Computed values

HSE06+D3(BJ) gives CaCl₂ (calcium chloride) (space group Fm3̄m) a theoretical VBM–CBM gap of 6.28 eV. Measurements on CaCl2 (Pnnm) find a band gap of 10.5 eV (single crystal, XPS and quantum yield).
PBE predicts that CoAl (cobalt aluminide) (space group C2/m) (spin polarization neglected) has an average volume per atom of 12.1 Å^3/atom.